First-principles data

Compound & Case & Theory & Remark & Zirconium-91 principal hyperfine coupling (smallest in magnitude) [MHz] & A(⁹¹Zr) principal value (middle in magnitude) [MHz] & ⁹¹Zr hyperfine interaction tensor eigenvalue of greatest magnitude [MHz] \\
\hline
monoclinic zirconium oxide & missing O atom, charge -1, spin 1/2, on the O site with 4 Zr at a mean 2.21 Å, about C1 symmetry, nucleus: Zr with 7 O at 2.05 to 2.29 Å, 5.81 Å from the atom with the most spin & HSE & hardly checked against measurements for such a metal; much of the isotropic part may be the PAW potential's error; the isotropic part is numerically unsure by about 3 MHz; the orbital term is left out, and may be large; the isotropic part lacks core polarization & -8.89 & -10.4 & -10.9 \\